Computed values

We ran HSE06 ΔSCF on r2SCAN+rVV10 geometries on a surface Zr atom (bonded to 8 O; 1.9 Å below the adsorbate-free surface's top heavy atom) beside reacted B2H6 (rearranged) on hydroxylated (1̄11) face of monoclinic-phase ZrO₂ bearing 4.5 bridging OH groups per square nanometer (at a coverage of 0.75/nm²) (remark: its lab check passed, but had no case like this; its calibration, in a metal, may not carry over; other products may be lower; less sure for a transition metal in a compound) and found that its EB(Zr 3d5/2) (adsorbate-free surface E_vac = 0, calibrated to one experimental line) is 186.35 eV.